Calculated properties

Task: estimate the DFT (r2SCAN) result for Sc2O3 (space group Pnma) (spin-restricted).
Answer: D_calc 4.07 g/cm³ and atomisation energy per atom 7.07 eV per atom
Experimentally, Sc2O3 (Ia-3) has a cohesive energy of 7.07 eV per atom (heats of formation). Experimentally, Sc2O3 (body-centred cubic, Ia-3) has a density of 3.864 g/cm³.

Task: estimate the DFT (r2SCAN) result for the (0001) surface of Sc4Ir3Hg2 (space group R-3m) (remark: on (0001), nearest to Ir and Sc).
Answer: r2SCAN H2* dissociation barrier 0.50 eV, ΔE‡_diss from H2(g) (r²SCAN) 0.34 eV and r2SCAN saddle-point energy for H2 dissociation 0.34 eV